Q: What does HSE06 ΔSCF on r2SCAN+rVV10 geometries give for a surface Hf atom (bonded to 6 O, and to O of the adsorbate; 1.6 Å below the adsorbate-free surface's top heavy atom) beside the adsorbed product of the step O-H* + O-AlMe(OiPr)* → (O)2Al(OiPr)* + CH4 (earlier: AlMe2(OiPr) monomer binds at O-H and loses Me as CH4) on hydroxylated (-111) surface of monoclinic HfO2 with 2.3 terminal and 2.3 bridging OH groups per nm² (coverage 0.76 per nm²) (remark: its lab check passed, but had no case like this; its calibration, in a metal, may not carry over; the product may have lower forms; less sure for a transition metal in a compound)?
A: The Hf 4f7/2 core-level binding energy (CLBE, from the surface's pre-adsorption vacuum level, aligned to one measured peak) is 21.59 eV.

Task: estimate the r2SCAN ΔSCF on r2SCAN+rVV10 geometries result for a Hf atom (in C6H18HfN3; bonded to 2 N and 2 H, and to 2 Ge of the surface) of the adsorbed product of the step Hf(NMe2)3* → Hf(NMe2)2* + NMe2* (earlier: Hf(NMe2)4 dissociates at its bond to NMe2) on Ge(100)-p(2×2) (clean, buckled dimers) (coverage 0.78 per nm²) (remark: its lab check passed, but had no case like this; its calibration, in a metal, may not carry over; the product may have lower forms; less sure, as electrons probably drifted into a level that the hole pulls down; less sure for a transition metal in a compound).
Answer: Hf 4f7/2 core-level binding energy (CLBE, from the surface's pre-adsorption vacuum level, aligned to one measured peak) 20.86 eV